Formula & Symmetry & System & Functional & Heat of formation [eV atom⁻¹] & observed \\
\hline
tetragonal LaMnGe₂ & I-4m2 & - & r2SCAN meta-GGA & -0.68 & - \\
hexagonal Li₂CuN & P6₃/mmc & - & HSE06 hybrid DFT & -0.29 & - \\
rhombohedral POI₃ & R3m & - & optB86b-vdW & -0.44 & - \\
Cs4NiFe3O8 & P-4 & - & r2SCAN meta-GGA & -1.65 & - \\
V9Ir3Si4 & Pmm2 & - & r2SCAN meta-GGA & -0.62 & - \\
SbSF & Cc & - & r²SCAN+D4 & -1.23 & - \\
trigonal Ti₂Al₃B₄ & P3m1 & - & r2SCAN meta-GGA & -0.64 & - \\
C40 TaSi₂ & P6₄22 & - & r2SCAN meta-GGA & -0.46 & formation enthalpy -28 kcal/mol (298 K) \\
YSc2UO6 & Pmc21 & - & r2SCAN meta-GGA & -3.68 & - \\
monoclinic LiAuF₄ & C2/c & - & r2SCAN meta-GGA & -1.90 & - \\
Cs2CuPdBr5 & P4/mmm & - & r²SCAN+rVV10 & -1.14 & - \\
hexagonal Ta₂V₂Fe₃ & P6/mmm & - & r2SCAN meta-GGA & -0.10 & - \\
TiO₂(B) & C2/m & - & DFT (PBE) & -3.05 & TiO2 (phase not stated): formation enthalpy -944.7 kJ/mol (298 K) \\
orthorhombic AgPtF₆ & Cmcm & - & r2SCAN meta-GGA & -1.45 & - \\
Ba2InNbO6 & Fm-3m & - & r2SCAN meta-GGA & -2.90 & - \\
tetragonal Na₂HgBi & P4/mmm & - & r2SCAN meta-GGA & -0.29 & - \\
Rb2KCrF6 & Fm-3m & - & r2SCAN meta-GGA & -3.15 & - \\
BiO2 & C2/c & - & r²SCAN+D3 & -1.15 & - \\
tetragonal CsMnAs & P4/nmm & - & r²SCAN+rVV10 & -0.68 & - \\
rhombohedral PrYS₃ & R32 & - & r2SCAN meta-GGA & -2.35 & - \\
rhombohedral YB₃O₆ & R3 & - & r2SCAN meta-GGA & -2.90 & - \\
delafossite AgCrO₂ & - & - & r²SCAN+U & -1.65 & - \\
RbPt4Sb2 & C2/m & - & r²SCAN+rVV10 & -0.37 & - \\
tetragonal Tl₄PbSe₃ & I4/mcm & - & DFT (PBE) & -0.39 & - \\
triclinic CaF₂·4H₂O & P1 & - & r²SCAN+D3 & -1.66 & - \\
trigonal MnV₅O₆ & P-3m1 & - & r²SCAN+U & -2.09 & - \\
cubic ordered Zr₁.₅Ti₀.₅Pt & Fd-3m & - & r2SCAN meta-GGA & -0.80 & - \\
trigonal PbBiO₂F & P3m1 & - & rev-vdW-DF2 & -1.63 & - \\
cubic K₂NaScCl₆ & Fm-3m & - & r²SCAN+rVV10 & -2.37 & - \\
cubic YHg & Pm-3m & nonmagnetic calculation & r2SCAN meta-GGA & -0.59 & - \\
tetragonal Na₂CdF₄ & I-42d & - & r2SCAN meta-GGA & -2.73 & - \\
orthorhombic Na₂(OH)₂·3H₂O & Cmm2 & - & r²SCAN+rVV10 & -1.21 & - \\